DFT results

With HSE, we obtain for Cd4BeMgS6 (space group Cm) a density of 4.115 g/cm³, a mean distance to the nearest neighbour of 2.339 Å, a lattice constant a of 6.947 Å, a lattice constant b of 12.03 Å, a lattice constant c of 6.524 Å and a β of the conventional cell of 90.06 °. Calculations on AgNaSe (space group Cmme) with GGA-PBEsol yield a density of 4.350 g/cm³, a mean distance to the nearest neighbour of 2.599 Å, a lattice constant a of 6.944 Å, a lattice constant b of 8.216 Å, a lattice constant c of 5.615 Å and a mean distance from the Se site to its 2 nearest neighbours of 2.449 Å. Calculations on Ni2Ru3GeSi4 (space group Amm2) with r²SCAN yield a density of 8.264 g/cm³, a mean distance to the nearest neighbour of 2.443 Å, a lattice constant a of 2.928 Å, a lattice constant b of 4.117 Å and a mean distance from the Ru site to its 14 nearest neighbours of 2.700 Å. Calculations on purple plague (Al2Au) (space group Fm-3m) (+2% uniaxial strain parallel to [110]) with r²SCAN yield a density of 7.644 g/cm³, a mean distance to the nearest neighbour of 2.599 Å, a shortest distance from Al to its first shell of neighbours of 2.599 Å, a longest distance from Al to its first shell of neighbours of 2.614 Å and a mean transverse strain of -0.640 %. Measurements on unstrained Al2Au (C1, Fm-3m) find a density of 7.5 g/cm³.